Computed values

Crystal  System  Functional  Remark  Result
amorphous HfO2 with 6.7 OH per nm²  tris(methylcyclopentadienyl)yttrium adsorbed, 1.19 nm² cell, gas at 10 Pa  transition-state theory on rev-vdW-DF2//r2SCAN+rVV10  not checked against measurements; crowded by its periodic images; one patch of a glass that a learned potential made  lg θeq for molecular adsorption at 250 °C, with no reactions considered -3.9
bare amorphous Al2O3  reaction Ru(tmm)(CO)3 → Ru(tmm)(CO)2* + CO (Ru(tmm)(CO)3 = tricarbonyl(trimethylenemethane)ruthenium) at a full inhibitor layer of aniline (bound by aniline → C6H6N* + H*; 2.7 per nm²), 1.11 nm² cell, gas at 10 Pa  transition-state theory on optB88-vdW//r2SCAN+rVV10  not checked against measurements; an unconfirmed saddle; one patch of a glass that a learned potential made; with estimated vibrations  log10(k/s⁻¹) from the adsorbed state at 250 °C -10.9
bare TiN(100)  reaction InMe3 → InMe2* + Me* (InMe3 = trimethylindium) at a full inhibitor layer of aniline (bound by aniline → C6H6N* + ½ H2; 4.5 per nm²), 1.78 nm² cell, gas at 10 Pa  transition-state theory on optB88-vdW//r2SCAN+rVV10  not checked against measurements; a higher saddle may lie on the way; no saddle was found; the product can fall back, so it assumes a further step that takes 1 s; the products lie above the transition state; with estimated vibrations  common logarithm of the net per-site reaction rate in s⁻¹ at 150 °C, competition from other reactions ignored -36.1; common logarithm of the net per-site reaction rate in s⁻¹ at 250 °C, competition from other reactions ignored -32.0; common logarithm of the net per-site reaction rate in s⁻¹ at 350 °C, competition from other reactions ignored -29.1
bare Cu(111)  reaction [C4H9S]* + Ru(acac)2(CO)2 → acac* + [C4H9S]Ru(acac)(CO)2 (Ru(acac)2(CO)2 = bis(acetylacetonato)dicarbonylruthenium) at a full inhibitor layer of butanethiol (bound by BuSH → C4H9S* + ½ H2; 6.1 per nm²), 1.48 nm² cell, gas at 10 Pa  transition-state theory on rev-vdW-DF2//r2SCAN+rVV10  not checked against measurements; a structure isn't fully relaxed; a surface atom is drawn up, over an unknown barrier; an inhibitor lifts off the surface, over an unknown barrier; from a constrained structure, not a true saddle; with estimated vibrations  log10(k/s⁻¹) from the adsorbed state at 250 °C -25.6
clean Ru(0001)  reaction Ru(tmm)(CO)3 → Ru(tmm)(CO)2* + CO* (Ru(tmm)(CO)3 = tricarbonyl(trimethylenemethane)ruthenium) at a full inhibitor layer of dichlorodimethylsilane (bound by SiMe2Cl2 → SiC2H5Cl2* + ½ H2; 2.5 per nm²), less one molecule per cell,, 1.57 nm² periodic slab, gas held at 10 Pa  transition-state theory on r2SCAN+rVV10  not checked against measurements; the inhibitors move aside, over an unknown barrier; with estimated vibrations  log10 of the backward rate constant (s⁻¹) at 250 °C 11.4; log10 of the probability of reaction per gas-surface collision at 250 °C 0.0
amorphous SiO₂ with 4.1 OH per 100 Å² of surface  reaction O-H* + Ir(MeCp)(chd) → O-Ir(chd)* + MeCpH (Ir(MeCp)(chd) = (1,3-cyclohexadiene)(methylcyclopentadienyl)iridium), 1.45 nm² supercell  r2SCAN+rVV10  one patch of a glass that a learned potential made; the slab has a lower form  Ir–O bond length of the newly formed bond in the product 1.97 Å
clean W(110)  reaction MoO2(acac)2 → MoO(acac)2* + O* (MoO2(acac)2 = bis(acetylacetonato)dioxomolybdenum) at a full inhibitor layer of acetylacetone (enol) (bound by Hacac → C5H7O2* + ½ H2; 2.7 per nm²), 1.48 nm² periodic slab, gas held at 10 Pa  transition-state theory on r2SCAN+rVV10  not checked against measurements; from a constrained structure, not a true saddle; other bonds change too; the inhibitors move aside, over an unknown barrier; the product can fall back, so it assumes a further step that takes 1 s; the top may be a constrained point on the way into the layer; with estimated vibrations  common logarithm of the net per-site reaction rate in s⁻¹ at 150 °C, competition from other reactions ignored -3.5; common logarithm of the net per-site reaction rate in s⁻¹ at 250 °C, competition from other reactions ignored -3.4; common logarithm of the net per-site reaction rate in s⁻¹ at 350 °C, competition from other reactions ignored -4.2
β-Si₃N₄(0001) with Cl and NH coverages of 6.0 and 6.0 nm⁻²  reaction Cl* + Hf(NMe2)4 → NMe2* + HfCl(NMe2)3 (Hf(NMe2)4 = tetrakis(dimethylamido)hafnium), 1.50 nm² supercell  r2SCAN+rVV10  -  N–Si bond length of the newly formed bond in the product 1.71 Å